Simulation summary

formula	system	functional	remark	result
AlCl₃ on clean TiC(100)	0.82 intact molecules per nm²	vdW-DF2	the same calculation in r2SCAN+rVV10 missed its lab check; counts from the monomer, though the vapour can be largely dimers	E$_{ads}$ (negative for stable adsorption) -1.86 eV
AlMe2Cl adsorbed on fluorinated α-Al2O3(0001), with 15.3 bridging F per nm²	adsorbed without dissociation, 0.73/nm²	ωB97M-V//r²SCAN+rVV10	not checked against measurements; counts from the monomer, though the vapour can be largely dimers	E$_{ads}$ (negative for stable adsorption) -0.45 eV
SiCl$_3$N(CH$_3$)$_2$ adsorbate on Mo$_5$Si$_3$(110), Si-terminated	-	optB88-vdW//rev-vdW-DF2	the same calculation in rev-vdW-DF2 missed its lab check	adsorption energy (negative values indicate binding) -0.73 eV; E$_{form}$ relative to CH$_4$, NH$_3$, SiH$_4$, HCl and H$_2$ gases -1.94 eV
Ni(CO)$_4$ adsorbate on the NiAl(110) slab with mixed Al–Ni termination and a pre-existing adlayer of 2.1 C$_2$H$_5$ units per nm²	slab area 0.94 × 10⁻¹⁴ cm² per cell	rev-vdW-DF2	this method missed its lab check on clean surfaces; an adsorbed state may be short-lived	adsorption energy (negative values indicate binding) -1.69 eV
HBr adsorbed on H-terminated Si(111), with one H on each top Si atom	adsorbed without dissociation, 0.87/nm²	HSE06-D3//r²SCAN+rVV10	not checked against measurements	E$_{ads}$ (negative for stable adsorption) -0.20 eV
AlMeCl2 adsorbed on bare anatase TiO2(101)	adsorbed without dissociation, 0.86/nm²	r²SCAN+rVV10	not checked against measurements; counts from the monomer, though the vapour can be largely dimers	E$_{ads}$ (negative for stable adsorption) -2.59 eV
CH$_3$F* on Si-terminated IrSi(011) (setting with b < a < c)	-	RPBE//rev-vdW-DF2	the same calculation in rev-vdW-DF2 missed its lab check	adsorption energy (negative values indicate binding) 0.09 eV; formation energy w.r.t. CH$_4$(g) + HF(g) + H$_2$(g) 1.30 eV
pyridine adsorbed on α-quartz SiO2(0001) with 9.7 geminal silanols per nm²	adsorbed without dissociation, 0.70/nm²	rev-vdW-DF2//r²SCAN+rVV10	the same calculation in r2SCAN+rVV10 missed its lab check	E$_{ads}$ (negative for stable adsorption) -0.64 eV
WOI adsorbed on W(110)	-	RPBE//rev-vdW-DF2	the same calculation in rev-vdW-DF2 missed its lab check	adsorption energy (negative values indicate binding) -5.54 eV; formation energy referenced to solid W and gas-phase HI, H$_2$O and H$_2$ -2.14 eV
Si$_2$H$_6$ on the monoclinic HfO$_2$($\bar{1}$11) facet, hydroxylated with 2.3 terminal and 2.3 bridging OH per nm² and carrying 2.3 H$_2$O per nm²	adsorbed without dissociation, 0.76/nm²	ωB97M-V//r²SCAN+rVV10	not checked against measurements	E$_{ads}$ (negative for stable adsorption) -0.56 eV
C$_2$H$_2$ on Rh(211)	-	optB88-vdW//rev-vdW-DF2	the same calculation in rev-vdW-DF2 missed its lab check	adsorption energy (negative values indicate binding) -2.98 eV; ΔE$_{form}$ (ref. CH$_4$(g) and H$_2$(g)) 1.45 eV
SiH2(NHtBu)2 adsorbed on β-Si3N4(0001) with 6.0 F and 6.0 NH per nm²	adsorbed without dissociation, 0.67/nm²	rev-vdW-DF2//r²SCAN+rVV10	not checked against measurements	E$_{ads}$ (negative for stable adsorption) -0.60 eV